First-principles data

* zinc-blende Si0.5Ge0.5 (F-43m), Ag_Si, an ordered alloy, charge +1, spin 1, about Cs symmetry, nucleus: Ge with 3 Si at 2.37 to 2.40 Å and 1 Ag at 2.53 Å, 4.16 Å from the atom with the most spin, mean of 2 alike: HSE (remark: the isotropic part lacks core polarization) ⁷³Ge principal hyperfine coupling constant of smallest magnitude -10.9 MHz, germanium-73 hyperfine tensor eigenvalue with the middle absolute value -11.3 MHz, ⁷³Ge principal hyperfine coupling constant (largest in magnitude) -32.2 MHz
* alpha-quartz germanium dioxide (P3_121), Al_Ge–N_O, charge +1, spin 1/2, about C1 symmetry, nucleus: Ge with 4 O at 1.72 to 1.88 Å, 2.92 Å from the atom with the most spin: HSE (remark: the isotropic part lacks core polarization) ⁷³Ge principal hyperfine coupling constant of smallest magnitude 4.30 MHz, germanium-73 hyperfine tensor eigenvalue with the middle absolute value 4.81 MHz, ⁷³Ge principal hyperfine coupling constant (largest in magnitude) 5.29 MHz